When NiPdAl2 [P4/mmm] is calculated with DFT (r2SCAN), the plasma frequency is 7.41 eV, the rms Fermi velocity is 8.79 ×10⁵ m/s, the resistivity times mean free path is 8.03 ×10⁻¹⁶ Ω m², the lowest plasma frequency is 7.37 eV, the highest plasma frequency is 7.43 eV and the resistivity times mean free path along best axis is 7.86 ×10⁻¹⁶ Ω m².
We ran DFT (r2SCAN) on Ca1 Mg3 Zn3 [P6$_3$/m, no. 176] and found that its plasma frequency is 4.32 eV, its rms Fermi velocity is 5.96 ×10⁵ m/s, its resistivity times mean free path is 17.1 ×10⁻¹⁶ Ω m², its lowest plasma frequency is 4.13 eV, its highest plasma frequency is 4.41 eV and its resistivity times mean free path along best axis is 17.1 ×10⁻¹⁶ Ω m².
When Ga1 Pt4 Sc2 Sn1 [Amm2, no. 38] is calculated with DFT (r2SCAN), the plasma frequency is 3.32 eV, the rms Fermi velocity is 4.70 ×10⁵ m/s, the resistivity times mean free path is 23.3 ×10⁻¹⁶ Ω m², the lowest plasma frequency is 2.53 eV, the highest plasma frequency is 4.43 eV and the resistivity times mean free path along best axis is 14.0 ×10⁻¹⁶ Ω m².
When La2 Ni1 Rh2 Sc1 Sn3 [Amm2, no. 38] is calculated with DFT (r2SCAN), the plasma frequency is 2.99 eV, the rms Fermi velocity is 3.46 ×10⁵ m/s, the resistivity times mean free path is 21.4 ×10⁻¹⁶ Ω m², the lowest plasma frequency is 2.47 eV, the highest plasma frequency is 3.73 eV and the resistivity times mean free path along best axis is 15.8 ×10⁻¹⁶ Ω m².
When La12Ir6Sn [Im-3] is calculated with DFT (r2SCAN), the plasma frequency is 1.52 eV, the rms Fermi velocity is 2.32 ×10⁵ m/s and the resistivity times mean free path is 53.8 ×10⁻¹⁶ Ω m².
When Ni1 S1 Sc2 [Cmcm, no. 63] is calculated with DFT (r2SCAN), the plasma frequency is 3.29 eV, the rms Fermi velocity is 3.05 ×10⁵ m/s, the resistivity times mean free path is 15.4 ×10⁻¹⁶ Ω m², the lowest plasma frequency is 1.54 eV, the highest plasma frequency is 4.01 eV and the resistivity times mean free path along best axis is 11.2 ×10⁻¹⁶ Ω m².
When Ti5In4Al [P4/mmm] is calculated with DFT (r2SCAN), the plasma frequency is 2.84 eV, the rms Fermi velocity is 3.11 ×10⁵ m/s, the resistivity times mean free path is 21.1 ×10⁻¹⁶ Ω m², the lowest plasma frequency is 1.60 eV, the highest plasma frequency is 3.28 eV and the resistivity times mean free path along best axis is 15.3 ×10⁻¹⁶ Ω m².
When Y5Ga2Sb2 [Cmce] is calculated with r2SCAN+rVV10, the plasma frequency is 1.30 eV, the rms Fermi velocity is 2.21 ×10⁵ m/s, the resistivity times mean free path is 71.0 ×10⁻¹⁶ Ω m², the lowest plasma frequency is 0.96 eV, the highest plasma frequency is 1.50 eV and the resistivity times mean free path along best axis is 52.3 ×10⁻¹⁶ Ω m².
When At3 Ba6 Bi1 Te2 [C2/m, no. 12] is calculated with r2SCAN+rVV10, the plasma frequency is 2.87 eV, the rms Fermi velocity is 5.92 ×10⁵ m/s, the resistivity times mean free path is 36.4 ×10⁻¹⁶ Ω m², the lowest plasma frequency is 2.68 eV, the highest plasma frequency is 2.98 eV and the resistivity times mean free path along best axis is 33.9 ×10⁻¹⁶ Ω m².
We ran DFT (r2SCAN) on Ti4Ge2CN [P-3m1] and found that its plasma frequency is 4.76 eV, its rms Fermi velocity is 5.39 ×10⁵ m/s, its resistivity times mean free path is 12.4 ×10⁻¹⁶ Ω m², its lowest plasma frequency is 3.43 eV, its highest plasma frequency is 5.30 eV and its resistivity times mean free path along best axis is 10.1 ×10⁻¹⁶ Ω m².
We ran DFT (r2SCAN) on Mg1 O4 Ru1 [Pnc2, no. 30] and found that its plasma frequency is 0.91 eV, its rms Fermi velocity is 1.29 ×10⁵ m/s, its resistivity times mean free path is 82.4 ×10⁻¹⁶ Ω m², its lowest plasma frequency is 0.78 eV, its highest plasma frequency is 1.03 eV and its resistivity times mean free path along best axis is 72.7 ×10⁻¹⁶ Ω m².
We ran r2SCAN+rVV10 on At3 Ba1 [P2$_1$/m, no. 11] and found that its plasma frequency is 3.58 eV, its rms Fermi velocity is 14.0 ×10⁵ m/s, its resistivity times mean free path is 53.4 ×10⁻¹⁶ Ω m², its lowest plasma frequency is 0.07 eV, its highest plasma frequency is 6.21 eV and its resistivity times mean free path along best axis is 17.8 ×10⁻¹⁶ Ω m².
When Nb2V3Mn [R-3m] is calculated with DFT (r2SCAN), the plasma frequency is 3.49 eV, the rms Fermi velocity is 4.01 ×10⁵ m/s, the resistivity times mean free path is 17.2 ×10⁻¹⁶ Ω m², the lowest plasma frequency is 3.30 eV, the highest plasma frequency is 3.85 eV and the resistivity times mean free path along best axis is 14.3 ×10⁻¹⁶ Ω m².
When Al1 Ca1 Rh1 Si2 [I$\bar{4}$m2, no. 119] is calculated with DFT (r2SCAN), the plasma frequency is 4.11 eV, the rms Fermi velocity is 6.68 ×10⁵ m/s, the resistivity times mean free path is 20.3 ×10⁻¹⁶ Ω m², the lowest plasma frequency is 3.31 eV, the highest plasma frequency is 4.46 eV and the resistivity times mean free path along best axis is 17.5 ×10⁻¹⁶ Ω m².
We ran DFT (r2SCAN) on Ca5 In3 [I4/mcm, no. 140] and found that its plasma frequency is 2.45 eV, its rms Fermi velocity is 3.22 ×10⁵ m/s, its resistivity times mean free path is 29.4 ×10⁻¹⁶ Ω m², its lowest plasma frequency is 2.16 eV, its highest plasma frequency is 2.95 eV and its resistivity times mean free path along best axis is 21.5 ×10⁻¹⁶ Ω m².
When Mg8Ir4B [Fd-3m] is calculated with DFT (r2SCAN), the plasma frequency is 3.03 eV, the rms Fermi velocity is 3.96 ×10⁵ m/s and the resistivity times mean free path is 23.7 ×10⁻¹⁶ Ω m².
We ran DFT (r2SCAN) on Al1 Au5 Mg2 [Pbam, no. 55] and found that its plasma frequency is 6.80 eV, its rms Fermi velocity is 11.0 ×10⁵ m/s, its resistivity times mean free path is 12.1 ×10⁻¹⁶ Ω m², its lowest plasma frequency is 6.54 eV, its highest plasma frequency is 7.14 eV and its resistivity times mean free path along best axis is 11.3 ×10⁻¹⁶ Ω m².
We ran DFT (r2SCAN) on As2 Ca1 Pt2 [P4/nmm, no. 129] and found that its plasma frequency is 4.09 eV, its rms Fermi velocity is 4.92 ×10⁵ m/s, its resistivity times mean free path is 17.2 ×10⁻¹⁶ Ω m², its lowest plasma frequency is 2.98 eV, its highest plasma frequency is 4.55 eV and its resistivity times mean free path along best axis is 13.9 ×10⁻¹⁶ Ω m².
When Mo4 Nb2 Ta1 W2 [C2/m, no. 12] is calculated with DFT (r2SCAN), the plasma frequency is 6.95 eV, the rms Fermi velocity is 8.00 ×10⁵ m/s, the resistivity times mean free path is 8.61 ×10⁻¹⁶ Ω m², the lowest plasma frequency is 6.64 eV, the highest plasma frequency is 7.34 eV and the resistivity times mean free path along best axis is 7.84 ×10⁻¹⁶ Ω m².
We ran DFT (r2SCAN) on B4 Sc1 V1 [P6/mmm, no. 191] and found that its plasma frequency is 3.86 eV, its rms Fermi velocity is 4.83 ×10⁵ m/s, its resistivity times mean free path is 17.1 ×10⁻¹⁶ Ω m², its lowest plasma frequency is 2.87 eV, its highest plasma frequency is 4.27 eV and its resistivity times mean free path along best axis is 13.8 ×10⁻¹⁶ Ω m².
We ran DFT (r2SCAN) on Ga1 Mg3 Zn8 [R3m, no. 160] and found that its plasma frequency is 5.90 eV, its rms Fermi velocity is 8.99 ×10⁵ m/s, its resistivity times mean free path is 13.9 ×10⁻¹⁶ Ω m², its lowest plasma frequency is 5.88 eV, its highest plasma frequency is 5.95 eV and its resistivity times mean free path along best axis is 13.9 ×10⁻¹⁶ Ω m².
We ran DFT (r2SCAN) on Ge2 Ir1 [C2/m, no. 12] and found that its plasma frequency is 3.94 eV, its rms Fermi velocity is 5.44 ×10⁵ m/s, its resistivity times mean free path is 19.1 ×10⁻¹⁶ Ω m², its lowest plasma frequency is 2.84 eV, its highest plasma frequency is 5.22 eV and its resistivity times mean free path along best axis is 12.2 ×10⁻¹⁶ Ω m².
When η-carbide-type W$_3$Fe$_3$N is calculated with DFT (r2SCAN), the plasma frequency is 1.98 eV, the rms Fermi velocity is 1.52 ×10⁵ m/s, the resistivity times mean free path is 21.5 ×10⁻¹⁶ Ω m² and the spin polarisation of current is 6 %.
We ran DFT (r2SCAN) on H16 Mg7 Ti1 [Fm$\bar{3}$m, no. 225] and found that its plasma frequency is 1.56 eV, its rms Fermi velocity is 4.86 ×10⁵ m/s and its resistivity times mean free path is 104 ×10⁻¹⁶ Ω m².